formula & system & functional & remark & trap energy E$_{T}$ − E$_{V}$ for the 0/-2 transition, with respect to the a-HfO$_{2}$ valence band [eV] & trap level (0/-2) below E$_{C}$ of a-HfO$_{2}$ [eV] & trap energy E$_{T}$ − E$_{V}$ for the 0/-2 transition, with respect to the a-Al$_{2}$O$_{3}$ valence band [eV] & trap level (0/-2) below E$_{C}$ of a-Al$_{2}$O$_{3}$ [eV] \\
\hline
interstitial O near the interface of amorphous HfO2 on amorphous Al2O3 & 0.1 Å into the amorphous Al2O3 from interface 2, bonded to 1 Al + 2 Hf + 1 O at charge 0, bonded to 1 Al + 2 Hf at charge -2 & HSE06 & one site in one model; not converged with the cell's size; this method missed its lab check & 1.69 & 3.86 & 1.45 & 3.98 \\